As measured, bulk Ga2O3 (β, C2/m) has an optical gap of 4.7 eV (single crystal, (100) face, UV transmission). Within RPBE, the (100) surface of β-Ga2O3 in C2/m (17.9 Å film) is found to have a calculated band gap of 2.33 eV.

The (001) surface of Ru2GaBi in P21 (5.1 Å film) was studied in PET-OMat-S (machine-learned potential) (remark: doubtful), where its surface energy equals 0.46 J/m2.

Within DFT (PBEsol), the (110) facet of CsCl-type ScAl (d_slab = 11.8 Å) is found to have a density of states within about 0.2 eV of the Fermi level of 0.593 states/eV per atom.

Within PBE+D3(BJ), Bi2Sb2SeTe5 in Pm is found to have a lattice constant a of 7.437 Å, a lattice constant b of 4.287 Å, a lattice constant c of 10.27 Å, a density of 7.193 g/cm³, a mean distance to the nearest neighbour of 2.993 Å and a β of the conventional cell of 103.6 °.

Within DFT (PBEsol), the (0001) facet of ordered Si0.5Sn0.5 in No. 187 (7.0 Å slab, dangling bonds saturated with H) is found to have an electron affinity of 4.02 eV.

Within DFT (PBE), the neutral oxygen self-interstitial (O_i) in Y2TaNbO8 in No. 5 (24-atom supercell) is found to have a largest shift of a host atom of 0.859 Å.

Within DFT (PBEsol), a tin-on-aluminum substitution (SnAl) (site 5 of 5) in ordered W0.5Mo0.5Al5 in No. 149 (site fraction 1/30) is found to have a lattice constant a of 4.907 Å, a lattice constant c of 8.850 Å, a mean distance from the doped site to its 12 nearest neighbours of 2.843 Å and a change in volume per atom of 1.414 %.

The (11-20) facet of EuZn2P2 in No. 164 (d_slab = 8.0 Å) was studied in DFT (PBEsol), where its largest spin moment on one atom equals 6.768 μB.